DFT results

## lithium chloride, (10-10)-oriented film, thickness ≈ 14 Å, I substituted for the outermost Cl
DFT-PBE results
EA: 2.2 eV

## Ga6P2AsSb3 (P3m1), neutral vacancy on the Ga sublattice (V(Ga)) (site 6 of 6), 36-atom host supercell, chemical potentials taken from the elemental phases
DFT (LDA) results
remark: doubtful: it includes the strain energy of another functional's geometry
defect formation energy: 2.4 eV

## Ba3SrNb2O9 (P-3m1), Ta incorporated on the Nb sublattice (Ta(Nb)), site fraction 1/4
DFT-PBEsol results
remark: doubtful: it includes the strain energy of another functional's geometry
substitutional energy: -0.4 eV

## tantalum(III) nitride, (10-10)-oriented film, thickness ≈ 8 Å, V substituted for the outermost Ta
DFT-PBEsol results
electron work function: 3.9 eV

## Na3As-type Rb3As (P63/mmc), (0001) surface, 5.4 Å film
DFT (LDA) results
EA: 2.2 eV

## Ti8Si7Ge (P2/m)
DFT (r2SCAN) results
lattice parameter along the a axis: 7.628 Å
unit-cell parameter b: 3.649 Å
c: 8.363 Å

## HfNbC2 (P-6m2), (11-20) surface, 9.6 Å film
DFT (LDA) results
electron work function: 3.4 eV

## Ni2AuSn (Fm-3m), (1 1 0) slab, t_film = 8.6 Å
DFT-PBE results
electron work function: 4.8 eV